TiTaCr [C2/m], no spin by DFT (r2SCAN) → crystallographic density Dx 10.14 g/cm³, cohesive energy per atom 5.28 eV/atom, density of states at the Fermi level 0.775 per eV per atom
Tl₂Re₃Cl₁₈(3̄ 3 2) slab [No. 1] by r2SCAN+rVV10 (remark: may be polar) → surface energy γ 0.20 J m⁻²
HgAuTe₂ [No. 14] by the relaxation of a second structure type (r2SCAN+rVV10) → DFT Eg(chalcopyrite) − Eg(original phase) 0.00 eV, relative volume change on going to the chalcopyrite phase 16.8 %
Co₃Ni₄H₃ [No. 166] by DFT (r2SCAN) → shear modulus 100 GPa, E 257 GPa
Ti₅Mn₇Sn₄(1 0 0) slab [No. 215] by DFT (r2SCAN) → surface energy γ 1.52 J m⁻²
SrY2ZnO5 [Imm2] by DFT (r2SCAN) → theoretical minimum direct band gap 4.01 eV
Al₂HfN₃ [No. 156] by DFT (r2SCAN) → magnetic moment 0.00 Bohr magnetons per atom
Rb₈Ba₆Lu₆PdTe₇O₄₂ [No. 148] by DFT (r2SCAN) → average volume per atom 14.1 Å3/atom
Ba4CoO4S [P3m1] by hybrid DFT (HSE06) → theoretical minimum direct band gap 2.92 eV
La₂ScN₃ [No. 12] by DFT (r2SCAN) → average volume per atom 16.0 Å3/atom
TiVGe [P-62m] by revTPSS → largest local moment 0.64 μB, spontaneous magnetization 0.18 T, magnitude of the spin polarisation of the Fermi-level density of states 57 %, magnetic energy difference ΔE = E_other − EFM (lowest-energy other order) 9 meV per magnetic atom
BaGaGe [No. 156] by DFT (r2SCAN) → formation energy from the elements -0.64 eV/atom
LaTiRuO6 [P312] by r2SCAN+U → theoretical electronic band gap 1.44 eV
MgTa [No. 221] by DFT (r2SCAN) → average volume per atom 18.3 Å3/atom
Er₂Fe₆Co₆P₇ [No. 174] by DFT (r2SCAN) → bulk modulus B 177 GPa
ZrTiMn₂Ge₂ [No. 26] by r2SCAN+DMFT at 600 K with a fixed double counting, paramagnetic → DMFT gap in the paramagnetic phase 0.0 eV, instantaneous local moment from dynamical mean-field theory 2.81 μB, DMFT local moment m_loc on long timescales 2.18 μB
TaNb₂O₈ [No. 2] by DFT (r2SCAN) → shear modulus 62 GPa, E 167 GPa
BC₃N(0001) slab [No. 160] by DFT (r2SCAN) → surface energy γ 0.05 J m⁻²
K₂Ge₂Te₃ [No. 198] by hybrid DFT (HSE06) → theoretical minimum direct band gap 2.24 eV, theoretical band gap including spin-orbit coupling 2.10 eV
Mo₃Mn₃C [No. 227] by DFT (r2SCAN) → average volume per atom 12.9 Å3/atom
ErYO₂(SeO₄) [No. 9] by r2SCAN+rVV10 → average volume per atom 12.0 Å3/atom
GaMo₃N₅ [No. 157] by DFT (r2SCAN) (remark: the magnetic order is undecided) → magnetic moment 0.01 Bohr magnetons per atom
Sc₉O₃N₇ [No. 8] by DFT (r2SCAN) → crystallographic density Dx 4.09 g/cm³, E_compound − E_competing phases 61 meV per atom, cohesive energy per atom 6.68 eV/atom
Y₄AuTe₃ [No. 65] by r2SCAN+rVV10 → magnetic moment 0.00 Bohr magnetons per atom